MgB2O4 (space group I-4) by r2SCAN => formation energy -2.7 eV/atom
AgGaI₄ (space group I-4, No. 82) by r2SCAN => formation energy -0.5 eV/atom
Be₂Sn₂As₃P (space group C2, No. 5) by r²SCAN+rVV10 => formation energy -0.3 eV/atom
Cu₄ZrO₄ (space group P-1, No. 2) by r2SCAN => formation energy -1.5 eV/atom
BaCu₃Ga₅ (space group P2₁/m, No. 11) by r2SCAN => formation energy -0.3 eV/atom
NbVO₅ (space group Pnma, No. 62) by r2SCAN => formation energy -2.7 eV/atom
ZnFeAl₂Te₆ (space group P1, No. 1) by r²SCAN+rVV10 => formation energy -0.3 eV/atom
SrAgNbO₄ (space group Cmcm, No. 63) by r2SCAN => formation energy -2.5 eV/atom
Y₃InN₄ (space group P3m1, No. 156) by r2SCAN => formation energy -1.5 eV/atom
Ti₆CuGa (space group Pm-3, No. 200) by r2SCAN => formation energy -0.2 eV/atom
SrCaSc₂O₅ (space group P2₁/m, No. 11) by r2SCAN => formation energy -3.5 eV/atom
Zn₃SnO₅ (space group Pmn2₁, No. 31) by r²SCAN+rVV10 => formation energy -1.7 eV/atom
PtSi₂P₄ (space group Pna2₁, No. 33) by r²SCAN+rVV10 => formation energy -0.4 eV/atom
Zr₃Cu₅ (space group P2₁, No. 4) by r2SCAN => formation energy -0.1 eV/atom
CoZnPF (space group I4/mmm, No. 139) by r²SCAN+rVV10 => formation energy -0.9 eV/atom
ScBi₃As₄ (space group Pc, No. 7) by r²SCAN+rVV10 => formation energy -0.4 eV/atom
LiZn₂FeTe₄ (space group I-42m, No. 121) by r²SCAN+rVV10 => formation energy -0.4 eV/atom
Sc₆Ir₂B (space group P2₁/c, No. 14) by r2SCAN => formation energy -0.7 eV/atom
Sr₂CoTeSe₅ (space group P1, No. 1) by r2SCAN => formation energy -1.1 eV/atom
YMo2N5 (space group Cmce) by r2SCAN => formation energy -0.9 eV/atom
CuZr₂MoN₄ (space group C2, No. 5) by r2SCAN => formation energy -1.1 eV/atom
ScB4 (space group P4/mbm) by r2SCAN => formation energy -0.5 eV/atom
Ga₂C (space group C2, No. 5) by r²SCAN+rVV10 => formation energy 0.0 eV/atom
Pd₂HfO₅ (space group Pnma, No. 62) by r2SCAN => formation energy -1.7 eV/atom
Nb3NiSi2 (space group Pnma) by r2SCAN => formation energy -0.6 eV/atom
indium vanadate (space group I4₁/a, No. 88) by r2SCAN => formation energy -2.2 eV/atom
Y₅GeSe₅ (space group C2/m, No. 12) by r²SCAN+rVV10 => formation energy -2.0 eV/atom
silver trifluoride (space group P6₁22, No. 178) by r2SCAN => formation energy -1.2 eV/atom
La₂SiN₂S₂ (space group P2₁/c, No. 14) by r²SCAN+rVV10 => formation energy -1.9 eV/atom
Nb₂Rh₂B₃ (space group P6₃/mmc, No. 194) by r2SCAN => formation energy -0.6 eV/atom
NbMn₃Al₈ (space group Pmmm, No. 47) by r2SCAN => formation energy -0.2 eV/atom
Mn₂Ir (space group P4/mmm, No. 123) by r2SCAN => formation energy -0.3 eV/atom